DFT results

LDA run on wurtzite AlN with O on 12.5% of the anion sites and compensating vacancies on 4.17% of the cation sites, stress-free, Al46N42O6 cell finished: static dielectric constant in the c-plane, strain-clamped = 7.65, static dielectric tensor component ε_33 at fixed strain = 10.22
a collision-limit estimate on CCSD(T)//PBE0-D3(BJ) with Lindemann falloff run on gas-phase reaction Al(N(CH3)2)2(CH3) → Al(N(CH3)2)(CH3N)(CH3) + CH3 (remark: not checked against measurements) finished: common logarithm of an upper bound to k in s⁻¹ at 300 °C, N₂ bath gas at 100 Pa = -13.0
optB88-vdW//rev-vdW-DF2 run on H2 adsorbed on Ru(0001) precovered with 0.6 cymene per nm², 1.59 nm² cell, cymene: p-cymene (remark: the same calculation in rev-vdW-DF2 missed its lab check on clean surfaces) finished: ΔE_ads (negative for stable adsorption) = -0.40 eV
RPBE//rev-vdW-DF2 run on Si₃H₈* dissociation to SiH₃SiHSiH₃* + H* on Ni-terminated δ-Ni₂Si(100) (cell axes ordered b < a < c) (remark: an adsorbate has partly split; the barrier may be too low, as DFT didn't follow the whole path; it probably has a faster way to split) finished: activation energy from the adsorbed reactant = 0.29 eV
LAK on r²SCAN geometries run on gallium-doped 4H-SiC (P6_3mc) containing 1.0×10²¹ cm⁻³ of substitutional Ga_Si (2.08% of that sublattice), uncharged dopants in a regular array, each on a hexagonal site next to 4 carbon atoms, r2SCAN lattice as before doping, 3m symmetry at the dopant, SOC ignored (remark: the same calculation in HSE06 missed its lab check; another form is close in energy, and other methods may prefer it) finished: calculated band-gap change ΔE_g for jellium hole doping of the pure host to the same carrier concentration = 0.026 eV, optical effective mass m*_opt of the dopant-free host with as many holes and a uniform neutralizing background = 1.07 m_e, unscreened plasma energy of the pristine host with as many holes and a uniform compensating background charge = 1.14 eV
HISS run on N vacancy close to the Si(001)/Si₄O₅N₂ interface, 0.6 Å into the Si from interface 1, Si coordination 3 (remark: one site in one model; the carrier is trapped on other atoms nearby; the same calculation in HSE06 missed its lab check) finished: thermodynamic charge-state transition energy (+1/0) from the top of the silicon valence band = 0.19 eV, thermodynamic charge-state transition energy (0/-1) from the top of the silicon valence band = 0.68 eV
optB88-vdW//rev-vdW-DF2 run on SiH₃(ads) on C54-TiSi₂(111) (Si-term., 8.8 Br/nm² preadsorbed), supercell area of 1.36 nm² (remark: the same calculation in rev-vdW-DF2 missed its lab check on clean surfaces; the surface itself rearranges; an adsorbed state may be short-lived; the layer has a lower arrangement that the search missed; the search may have missed a lower arrangement of the layer; may include a further rebuilding of the surface; the layer is metastable) finished: formation energy ΔE_f with respect to gaseous SiH₄ and H₂ = 0.40 eV, weakening of adsorption relative to the clean surface (positive if weaker) = 0.74 eV
r²SCAN+rVV10 run on EtI adsorbed on bare Cu(111), associative (non-dissociative) adsorption at 1.14 nm⁻² finished: deformation energy of the surface = 0.03 eV, adsorbate distortion energy = 0.02 eV, interaction energy (E_int) of the distorted fragments, adsorbate and surface = -0.90 eV, nonlocal correlation contribution to the adsorption energy (dispersion) = -0.40 eV
HSE06 run on wurtzite beryllia (P6₃mc), Li_Be, charge-state-specific ground-state geometry (remark: not checked against measurements) finished: relaxation volume in charge state -1 with the Fermi level at the valence band maximum = 5.2 Å3, relaxation volume (charge state -1, electron reservoir at the CBM) = -2.8 Å3, rate of change of the formation energy with equibiaxial tensile strain in (001), charge -1, Fermi level at the top of the valence band = -187 meV/%, strain coefficient of the formation energy for uniaxial stress along [100], tension positive, charge state q = -1, E_F = VBM = -70 meV/%
transition-state theory on RPBE//r²SCAN+rVV10 run on clean Si(001)-2×1, calculated in a cell of four dimers, reaction PH3(g) → PH2* + H* (dissociative adsorption) at the two atoms of one dimer (bare Si and bare Si), 1.18 nm² cell (remark: r2SCAN+rVV10 missed its lab check on barriers) finished: log10 of the gas-surface reaction rate in s⁻¹ per free site at a reactant gas pressure of 1 Torr and 600 °C = 2.3, log10 of the gas-surface reaction rate in s⁻¹ per free site at a reactant gas pressure of 1 Torr and 800 °C = 2.4, log10 of the gas-surface reaction rate in s⁻¹ per free site at a reactant gas pressure of 1 Torr and 1000 °C = 2.5, log k (base 10, s⁻¹) referenced to the adsorbed state, T = 400 °C = 8.2, log k (base 10, s⁻¹) referenced to the adsorbed state, T = 600 °C = 9.2, log k (base 10, s⁻¹) referenced to the adsorbed state, T = 800 °C = 9.8
r²SCAN on r²SCAN+rVV10 geometries run on amorphous HfO2 with 6.7 OH per nm², I atom (bonded to Hf of the surface; accepting an H bond from O) of reacted HI (split into I (on Hf) and H (on O)), coverage 0.84 per nm² (remark: one small patch, and a learned potential made the glass; other products may be lower) finished: atoms-in-molecules (AIM) charge on I in the ground state = -0.73 e, final-state Bader charge of I, including the core-hole charge = 0.05 e, increase in the adsorbate's Bader electron population with the core hole (an overestimate of the charge transfer) = 0.22
transition-state theory on optB88-vdW//r²SCAN+rVV10 run on clean Mo(110) surface, reaction MoCl5 → MoCl5* (between the inhibitors) at a full inhibitor layer of 1-octanethiol (bound by OctSH → C8H17S* + ½ H2; 5.9 per nm²), less one molecule per cell,, lateral cell area 1.54 nm², under 10 Pa of gas (remark: not checked against measurements; each molecule is taken to wait as the bound ion; from a constrained structure, not a true saddle; the adsorbed precursor is ionized, so this holds only at about one per cell; the inhibitors move aside, over an unknown barrier; the reference layer relaxed to a lower form; the top may be a constrained point on the way into the layer; with estimated vibrations) finished: Arrhenius parameter E_a for the rate constant from the adsorbed state at 400 °C = 1.18 eV, log10 of the first-order rate constant for reaction of the adsorbed species, in s⁻¹, at 400 °C = 3.4
r²SCAN + T-matrix and Boltzmann transport run on beta-silicon nitride (P6₃/m), Sn_Si, q = -2, Sn relaxed off-site to a vacancy–interstitial-like geometry, no electron–phonon scattering, isotropic average (remark: this method missed its lab check on dopants that give free carriers; the defect's scattering is probably a little low; this method makes the pure crystal's conductivity far too high) finished: lattice heat conductivity for 1 × 10¹⁷ defects per cubic centimetre at 300 K = 204 W/m-K, lattice thermal conductivity at 300 K for a defect concentration of 1 × 10¹⁸ cm⁻³ = 195 W/m-K, lattice heat conductivity for 1 × 10¹⁹ defects per cubic centimeter at 300 K = 149 W/m-K, 300 K lattice thermal conductivity at a defect density of 1E20 cm-3 = 63.2 W/m-K
RPBE//rev-vdW-DF2 run on Cu(P(CH3)3)(acac) adsorbed on Al-terminated θ-CuAl2(001), acac: acetylacetonate (remark: the same calculation in rev-vdW-DF2 missed its lab check; a bond is so stretched that an adsorbate may be little more than its pieces) finished: ΔE_ads (negative for stable adsorption) = -1.76 eV, formation energy referenced to solid Cu and gas-phase CH₄, H₂O, PH₃ and H₂ = 6.35 eV
transition-state theory on HSE06-D3(BJ)//r²SCAN+rVV10 run on a-SiO₂ slab with 4.1 surface OH per nm², reaction O-H* + Ir(acac)3 → O-Ir(acac)2* + Hacac (Ir(acac)3 = tris(acetylacetonato)iridium) at a full inhibitor layer of (dimethylamino)trimethylsilane (bound by SiMe3(NMe2) + H* → SiC3H9* + C2H7N; 2.8 per nm²), lateral cell area 1.45 nm², under 10 Pa of gas (remark: not checked against measurements; from a constrained structure, not a true saddle; one patch of a glass that a learned potential made; the slab has a lower form; with estimated vibrations) finished: log10 of the reactive sticking probability at 250 °C = -48.1
r²SCAN on HSE06 geometries run on monoclinic gallia, V_Ga, charge +1, spin 1, on the Ga site with 4 O at a mean 1.84 Å, about C1 symmetry, nucleus: O with 1 O at 1.31 Å and 1 Ga at 2.17 Å, 6.56 Å from the atom with the most spin (remark: a lower, rearranged state exists; the state is in doubt) finished: ¹⁷O NQCC = 15.5 MHz, net spin within the atom's Voronoi cell = 0.561 electrons
r2SCAN run on low-density amorphous structure of InGaZnO₄ at 5.24 grams per cubic centimetre, In atom (neighbours O at 2.07, 2.11, 2.22, 2.22 and 2.29 Å; nearest metal Ga at 2.79 Å; 5.17 Å from the defect) at an O vacancy (charge +1; the missing O was bonded to 1 In, 1 Ga and 1 Zn; nearest metals Ga at 1.6 Å, Zn at 2.4 Å, In at 3.3 Å, Zn at 3.3 Å and Zn at 3.4 Å) (remark: not checked against measurements; a learned potential made the glass; this method's Ga and In couplings were 30 to 70% too small in two measured radicals; the isotropic part lacks core polarization; this form is never the stable one in HSE06) finished: ¹¹⁵In isotropic hyperfine coupling constant = 68.4 MHz, ¹¹⁵In A-tensor principal value (smallest by absolute value) = 67.6 MHz, intermediate-magnitude principal value of the ¹¹⁵In hyperfine tensor = 67.7 MHz, principal value of A(¹¹⁵In) with the largest magnitude = 69.9 MHz
r²SCAN+rVV10 run on wurtzite Al₀.₆₇Sc₀.₃₃N doped with 12.5% Lu on the cation sites, stress-free, single Al₂₆Sc₁₆Lu₆N₄₈ special quasirandom structure, collective polarization reversal through the hexagonal-BN-like intermediate (remark: not checked against measurements) finished: energy barrier to polarisation reversal, ΔE_b = 70.7 meV per formula unit, end-point energy difference of the switching path (final minus initial) at fixed dopant arrangement = 5.1 meV per formula unit, P_s along c (ΔP/2) = 94.4 μC/cm²
LAK run on orthorhombic CaPtGe₂ (Immm), r2SCAN-optimized geometry with lattice parameters a < b < c finished: ballistic-limit conductance per cross-sectional area, current crossing the (111) plane = 0.392 ×10¹⁵ S/m²
r²SCAN with semicore states run on amorphous In-Ga-Zn-O (In:Ga:Zn = 3:2:1), O atom (bonded to 1 In, 1 Ga and 1 Zn at 1.81 to 2.08 Å), melt-quench model no. 1, without defects (remark: such values missed their lab check; a learned potential made the glass) finished: ¹⁷O quadrupole coupling constant (C_Q) = 4.08 MHz
rev-vdW-DF2//r²SCAN+rVV10 run on MeNCH2 adsorbed on hydroxylated α-Al2O3(0001), with 15.3 bridging OH per nm², associative (non-dissociative) adsorption at 0.73 nm⁻² (remark: not checked against measurements) finished: binding energy to the surface (negative if bound) = -0.50 eV
r²SCAN+rVV10 run on InF₃ surface with (011̄2) orientation, top In atom (originally bonded to 6 F) carrying 2 CO, 1.17 nm² supercell (remark: a state may be metastable) finished: atomic charge of In from Bader analysis = 2.15 e, Σq_Bader over the ligands = 0.13 e, outward atomic displacement of In = 0.18 angstrom, minimum In-surface bond length = 2.04 angstrom, number of bonds still linking the In atom to the surface = 5
RPBE ΔSCF on r²SCAN+rVV10 geometries run on clean W(110) surface, N atom (in C6H17N3Si; bonded to 2 C and Si, and to W of the surface; N-C 1.47 Å, N-Si 1.92 Å, N-surface W 2.20 Å) of reacted SiH(NMe2)3 (split into C6H18N3Si (on W) and H (on W)), surface coverage 0.88 nm⁻² (remark: its lab check passed, but had no case like this; other products may be lower) finished: N 1s BE (vs. E_F, one-point calibration to experiment) = 399.07 eV
a collision-limit estimate on ωB97M-V//PBE0-D3(BJ) with Lindemann falloff run on gas-phase reaction MeCpH → MeCp + H, MeCpH: 1-methylcyclopentadiene (remark: not checked against measurements) finished: common logarithm of an upper bound to k in s⁻¹ at 300 °C, N₂ bath gas at 100 Pa = -13.4